| Formula | Space group | Theory | Remark | Result |
|---|---|---|---|---|
| Ge₃La₂S₆ | R3m, no. 160 | r²SCAN+rVV10 | without LO-TO splitting | highest zone-center phonon 290 cm⁻¹ |
| CdKLiTe₂ | P3m1, no. 156 | PET-MAD-S 1.6 (machine-learned potential) | - | shear modulus (Hill average) 12.32 GPa; Young's modulus (Hill average) 31.59 GPa; elastic constant C11 44.99 GPa; elastic constant C12 16.93 GPa; elastic constant C13 13.99 GPa; elastic constant C33 38.57 GPa |